First-principles data

Calculations on Se₈SnTi₂V (P3̄m1, no. 164) with PBE+D3(BJ) yield a magnetization M of 0.09 Bohr magnetons per atom.

Calculations on MoSe₈V₂W (P6̄m2, no. 187) with LDA+U yield a magnetization M of 0.17 Bohr magnetons per atom.

With PW91, we obtain for MnZn (Pm3̄m, no. 221) (remark: not the ground state) a magnetization M of 1.41 Bohr magnetons per atom.

Calculations on CeB6 (Pm-3m) (+1% uniaxial strain along [111]) with DFT (PBE) yield a magnetization M of 0.11 Bohr magnetons per atom.

With revTPSS, we obtain for BFN (P4/mmm, no. 123) (biaxially strained by -1.5% in the (001) plane) (remark: not the ground state) a magnetization M of 0.40 Bohr magnetons per atom.

With DFT (PBEsol), we obtain for Ni₂OSe (P4/mmm, no. 123) a magnetization M of 0.14 Bohr magnetons per atom.

Calculations on cubic perovskite KNiF3 (Pm-3m) (+1.5% biaxial strain in the (001) plane) with DFT (PBE) (remark: not the ground state) yield a magnetization M of 0.40 Bohr magnetons per atom.

With r2SCAN meta-GGA, we obtain for MgMn₃Se₄ (P4̄m2, no. 115) a magnetization M of 0.00 Bohr magnetons per atom.

Calculations on O₄TiV (I4̄m2, no. 119) with DFT (PBE) yield a magnetization M of 0.17 Bohr magnetons per atom.

Calculations on BiO₆Pb₂V (P4/mmm, no. 123) (at 6 GPa) with r2SCAN meta-GGA (remark: not the ground state) yield a magnetization M of 0.11 Bohr magnetons per atom.

Calculations on La2NiO4 (Fmmm) (+2.25% shear strain between [001] and [110]) with DFT (PBEsol) yield a magnetization M of 0.00 Bohr magnetons per atom.

Calculations on CrOPdSe (Pm, no. 6) (-0.8% uniaxial deformation along [001]) with DFT-LDA yield a magnetization M of 0.00 Bohr magnetons per atom.